r²SCAN+rVV10 run on BaBOF3 (space group P21/c), Si substituting for B, 1 in 8 (remark: doubtful: the cell isn't fully relaxed) finished: M_tot per cell = 1 Bohr magnetons, maximum local spin moment = 0.121 Bohr magnetons
TASK run on NiCl2 (space group P63mc), nanosheet, 2 layers thick (remark: doubtful) finished: average electron effective mass = 1.64 mₑ